Calculated properties

At the PET-OMat-S (machine-learned potential) level, V₂WPd₁₂ (#87) shows an elastic constant C44 of 102.9 GPa, a highest zone-centre vibration of the computed cell of 213.9 cm⁻¹, an energy of mixing from VPd4 and WPd4 in the I4/m structure of 1.667 meV/atom, a Poisson's ratio (Hill average) of 0.336, a longitudinal speed of sound in a polycrystal of 4.856 km/s and a transverse speed of sound in a polycrystal of 2.416 km/s. According to PET-OMat-S (machine-learned potential), MgHf₄InN₂ (#187) has an elastic constant C44 of 56.25 GPa, a Poisson's ratio (Hill average) of 0.260, a longitudinal speed of sound in a polycrystal of 4.428 km/s, a transverse speed of sound in a polycrystal of 2.523 km/s and an elastic Debye temperature of 323.7 K. At the SevenNet-l3i5 (machine-learned potential) level, CoCuAl₃ (#160) shows an elastic constant C44 of 36.89 GPa, a Poisson's ratio (Hill average) of 0.351, a longitudinal speed of sound in a polycrystal of 5.547 km/s, a transverse speed of sound in a polycrystal of 2.658 km/s and an elastic Debye temperature of 369.2 K. At the EAM (force field) level, Pt₄PdNi₅ (#123) shows an elastic constant C44 of 86.42 GPa, a Poisson's ratio (Hill average) of 0.372, a longitudinal speed of sound in a polycrystal of 4.227 km/s, a transverse speed of sound in a polycrystal of 1.910 km/s and an elastic Debye temperature of 275.0 K.